DFT results

HSE run on triclinic C26H36Cd2N2Se6 [P-1] finished: computed band gap = 3.4 eV
r²SCAN run on monoclinic LaAs2P [Pm] finished: computed band gap = 0.0 eV
HSE run on rhombohedral Rb4V6O12(TeO6)(TeO3)2 [R-3c] finished: computed band gap = 4.0 eV
HSE run on monoclinic KNaPb2F6 [P2_1/c] finished: computed band gap = 5.0 eV
HSE run on Rb6H5Cl [C2/m] finished: computed band gap = 4.4 eV
HSE run on monoclinic LiTlAgBr3 [P2_1/m] finished: computed band gap = 3.1 eV
HSE run on cadmium chlorapatite (Cd5(PO4)3Cl) finished: computed band gap = 4.0 eV
r²SCAN+U run on Zn3Ni5Fe16O32 [P1] finished: computed band gap = 1.4 eV
HSE run on C18H16ClN3O2 [P-1] finished: computed band gap = 3.9 eV
HSE run on C15H18N2O4S [P-1] finished: computed band gap = 3.8 eV
HSE run on Ba2MgH6 [P-3m1] finished: computed band gap = 3.9 eV
HSE run on Mn2Fe3Ti(PO4)6 [P1] finished: computed band gap = 1.2 eV
HSE run on SnW(PO4)2 [C2/m] finished: computed band gap = 1.8 eV
HSE run on monoclinic CaTa2O(P4O13)(P2O7) [C2/m] finished: computed band gap = 4.8 eV
HSE run on orthorhombic CsPuSbO6 [Imma] finished: computed band gap = 2.4 eV
r²SCAN+rVV10 run on orthorhombic Ag3NbF8 [C222] finished: computed band gap = 1.7 eV